DFT results

Calculations on an O vacancy near the interface of SiO<sub>2</sub> on strain-relaxed Si<sub>0.5</sub>Ge<sub>0.5</sub>(001) (0.1 Å into the Si0.5Ge0.5 from interface 1, total charge 0, reaction: Si-Si + H2 → Si-H + H-Si) with HISS (remark: one path at one site in one model; the reactants have a lower arrangement; not checked against measurements) yield an energy change from the isolated neutral site and gaseous H<sub>2</sub> to the initial state of 0.75 eV. Calculations on oxygen vacancy near the SiO<sub>2</sub>/Ge(001) interface (0.5 Å into the amorphous SiO2 from interface 1, total charge 0, reaction: Si-Ge + H2 → Si-H + H-Ge) with RPBE (remark: one path at one site in one model; an end point may not be fully relaxed; may include a change elsewhere in the stack; the path dips below its start; the reactants have a lower arrangement; not checked against measurements) yield an energy change from the isolated neutral site and gaseous H<sub>2</sub> to the initial state of 1.23 eV. Calculations on oxygen vacancy near the HfSiO<sub>4</sub>/Si(001) interface (0.4 Å into the amorphous HfSiO4 from interface 1, the upper (001) face of Si against HfSiO4, total charge 0, reaction: the O vacancy + H2 → 2 H on its cations) with HISS (remark: one path at one site in one model; not checked against measurements) yield an energy change from the isolated neutral site and gaseous H<sub>2</sub> to the initial state of 0.47 eV, a saddle-point energy relative to the neutral site and H<sub>2</sub> at infinite separation of 1.42 eV and a relative energy of the final state (zero: separated neutral site and H<sub>2</sub> gas molecule) of 0.22 eV. Calculations on V_O near the a-HfO<sub>2</sub>/a-SiO<sub>2</sub> interface (1.3 Å into the amorphous HfO2 from interface 2, total charge 0, reaction: the O vacancy + H2 → 2 H on its cations) with r²SCAN+rVV10 (remark: one path at one site in one model; not checked against measurements) yield an energy change from the isolated neutral site and gaseous H<sub>2</sub> to the initial state of 1.26 eV, a saddle-point energy relative to the neutral site and H<sub>2</sub> at infinite separation of 1.35 eV and a relative energy of the final state (zero: separated neutral site and H<sub>2</sub> gas molecule) of -0.93 eV. Calculations on an ordinary Al-O bond near the interface of Al<sub>2</sub>O<sub>3</sub> with 4H-SiC(0001) (1.3 Å into the amorphous Al2O3 from interface 1, the Si face, (0001), of 4H-SiC against Al2O3, total charge 0, reaction: Al-O + H2 → Al-H + H-O) with HISS (remark: one path at one site in one model; the bonds that change differ from those named; not checked against measurements) yield an energy change from the isolated neutral site and gaseous H<sub>2</sub> to the initial state of 0.56 eV, a saddle-point energy relative to the neutral site and H<sub>2</sub> at infinite separation of 1.94 eV and a relative energy of the final state (zero: separated neutral site and H<sub>2</sub> gas molecule) of 1.44 eV. Calculations on V_O near the a-Hf<sub>0.5</sub>Zr<sub>0.5</sub>O<sub>2</sub>/a-SiO<sub>2</sub> interface (1.2 Å into the amorphous Hf0.5Zr0.5O2 from interface 1, total charge 0, reaction: the O vacancy + H2 → 2 H on its cations) with r²SCAN+rVV10 (remark: one path at one site in one model; the H2 is bound to the site; the start differs between HSE06 and r2SCAN; not checked against measurements) yield an energy change from the isolated neutral site and gaseous H<sub>2</sub> to the initial state of 0.38 eV.